Computed values

Mg4PtGa3 [Pmm2]; r2SCAN; C44 58.1 GPa; C55 17.7 GPa; C66 37.1 GPa
Mg2TaN3 [C2/c]; r2SCAN; C44 63.2 GPa; C55 115 GPa; C66 115 GPa; C15 11.0 GPa; C25 12.7 GPa; C35 -62.5 GPa
LaPt2GaSi [P4/nmm]; r2SCAN; C11 209 GPa; C12 88.1 GPa; C13 121 GPa; C33 201 GPa; C44 62.3 GPa; C66 14.6 GPa
Cu3MnS4 [P-43m]; r2SCAN; C11 87.9 GPa; C12 22.2 GPa; C44 19.0 GPa
KPrSiS4 [P21]; r2SCAN+rVV10; C44 11.2 GPa; C55 15.8 GPa; C66 15.0 GPa; C15 -11.2 GPa; C25 0.9 GPa; C35 0.2 GPa
Al5Sb3Se3 [Pmm2]; r2SCAN+rVV10; C44 20.9 GPa; C55 30.3 GPa; C66 10.9 GPa
LaCoGe2 [Cmcm]; r2SCAN; C44 67.5 GPa; C55 49.1 GPa; C66 60.1 GPa
K2S2O5 [P21/m]; r2SCAN; C46 0.4 GPa
Hf2ZrRh4Si4 [Immm]; r2SCAN; C11 280 GPa; C12 152 GPa; C13 162 GPa; C22 340 GPa; C23 116 GPa; C33 357 GPa
Sc2SnO2 [I4/mmm]; r2SCAN; C11 167 GPa; C12 76.8 GPa; C13 30.5 GPa; C33 130 GPa; C44 11.5 GPa; C66 85.1 GPa
ordered Cd0.5Zn0.5Se [P3m1]; r2SCAN+rVV10; C11 82.8 GPa; C12 46.5 GPa; C13 40.4 GPa; C33 110 GPa; C44 16.2 GPa; C14 0.3 GPa
ScCuAgZn [F-43m]; r2SCAN; C11 121 GPa; C12 95.7 GPa; C44 34.3 GPa
ScHfGa6 [P4/mmm]; r2SCAN; C11 154 GPa; C12 65.4 GPa; C13 65.6 GPa; C33 150 GPa; C44 29.6 GPa; C66 31.3 GPa
TaNiGe [Pnma]; r2SCAN; C44 122 GPa; C55 66.8 GPa; C66 93.1 GPa
Cu6TaVS8 [P-4m2]; r2SCAN; C11 78.9 GPa; C12 37.1 GPa; C13 17.1 GPa; C33 99.1 GPa; C44 20.8 GPa; C66 40.9 GPa
Nb2WRh [P4/mmm]; r2SCAN; C11 342 GPa; C12 204 GPa; C13 169 GPa; C33 352 GPa; C44 72.2 GPa; C66 64.0 GPa